DFT results

HoNi4Al (Cmmm), (110) surface, no spin; DFT (r2SCAN); surface energy γ: 1.9 J/m^2
Hf₆BSb₂(11-21) slab (P-62m, No. 189); DFT (r2SCAN); surface energy γ: 1.8 J/m^2
TmNi2RuBe2 (Cmmm), (201) surface, no spin; DFT (LDA); surface energy γ: 2.4 J/m^2
ErIr2Pt (P4/mmm), (111) surface; DFT (PBEsol); surface energy γ: 2.1 J/m^2